DFT results

Within r2SCAN on HSE06 geometries, a vacancy of N in BN (F-43m) (charge 0, spin 1/2, about D2d symmetry, nucleus: B with 4 N at 1.56 Å, 2.48 Å from the atom with the most spin, mean of 4 alike) is found to have a ¹¹B nuclear quadrupole coupling eQV_zz/h of 0.01 MHz and a net unpaired spin inside the atomic Voronoi polyhedron of 0.006 electrons.